Crystal & Case & Method & Remark & Bader charge of the reacting O atom at the transition state [e] & Bader charge of the reacting H atom at the transition state [e] & Bader charge of the reacting Ta atom at the transition state [e] & Bader charge of the reacting N atom at the transition state [e] \\
\hline
amorphous SiO2 with 4.1×10¹⁴ OH/cm² & reaction O-H* + Ta(NMe2)5 → O-Ta(NMe2)4* + HNMe2 (Ta(NMe2)5 = pentakis(dimethylamido)tantalum) at a full inhibitor layer of (dimethylamino)trimethylsilane (bound by SiMe3(NMe2) + H* → SiC3H9* + C2H7N; 2.8 per nm²), 1.45 nm² cell & r2SCAN+rVV10 & one patch of a glass that a learned potential made; the slab has a lower form & -1.58 & 0.41 & 2.65 & -1.12 \\